PBEsol gives a neutral Te vacancy (next to 1 Cd and 3 Mg) in MgCdTe2 in R3m (28-atom cell) a mean outward relaxation of the nearest neighbours around the defect of -0.362 angstrom and a maximum host-atom displacement Δr_max of 1.177 angstrom.

PBE+D3(BJ) predicts that a neutral gallium vacancy defect in hexagonal gallium(II) sulfide (+1% biaxial strain in the (0001) plane, 32-atom supercell) has a mean outward relaxation of the nearest neighbours around the defect of 0.025 angstrom and a maximum host-atom displacement Δr_max of 0.894 angstrom.

PBEsol predicts that a neutral hafnium vacancy defect in vacancy-ordered double perovskite cesium hafnium chloride (simulation box of 36 atoms) has a mean outward relaxation of the nearest neighbours around the defect of -0.194 angstrom and a maximum host-atom displacement Δr_max of 1.176 angstrom.

PBE predicts that a neutral magnesium vacancy defect (6-fold site) in tetragonal Li2Mg3As2S in P4/mmm (simulation box of 32 atoms) has a mean outward relaxation of the nearest neighbours around the defect of 0.169 angstrom and a maximum host-atom displacement Δr_max of 0.221 angstrom.

PBEsol gives a neutral arsenic vacancy defect in trigonal In3P2As in P3m1 (simulation box of 24 atoms) a mean outward relaxation of the nearest neighbours around the defect of -0.193 angstrom and a maximum host-atom displacement Δr_max of 0.343 angstrom.

r2SCAN predicts that a neutral molybdenum-on-tantalum antisite defect in tetragonal TaWMo in I4mm (simulation box of 27 atoms) has a mean outward relaxation of the nearest neighbours around the defect of -0.020 angstrom and a maximum host-atom displacement Δr_max of 0.021 angstrom.

PBEsol gives a neutral zinc vacancy defect (site 6 of 7) in monoclinic zinc sulphide in Cm (simulation box of 42 atoms) a mean outward relaxation of the nearest neighbours around the defect of -0.086 angstrom and a maximum host-atom displacement Δr_max of 0.122 angstrom.

PBEsol predicts that a neutral indium vacancy defect (site 1 of 2) in rhombohedral In2GaAlO6 in R3 (simulation box of 40 atoms) has a mean outward relaxation of the nearest neighbours around the defect of 0.135 angstrom and a maximum host-atom displacement Δr_max of 0.210 angstrom.

PBEsol predicts that a neutral oxygen vacancy defect (site 5 of 5) in monoclinic silica in C2 (simulation box of 36 atoms) has a mean outward relaxation of the nearest neighbours around the defect of -0.230 angstrom and a maximum host-atom displacement Δr_max of 0.235 angstrom.

PBEsol gives a neutral Mg-on-Ti antisite in MgB2TiO6 in R-3 (40-atom cell) a mean outward relaxation of the nearest neighbours around the defect of 0.098 angstrom and a maximum host-atom displacement Δr_max of 0.105 angstrom.

PBEsol predicts that a neutral aluminum vacancy defect in CuPt-ordered InAlP2 (simulation box of 28 atoms) has a mean outward relaxation of the nearest neighbours around the defect of -0.662 angstrom and a maximum host-atom displacement Δr_max of 2.197 angstrom.

r2SCAN gives a neutral boron vacancy defect in monoclinic Na3BN2 in P21/c (simulation box of 24 atoms) a mean outward relaxation of the nearest neighbours around the defect of -0.774 angstrom and a maximum host-atom displacement Δr_max of 1.687 angstrom.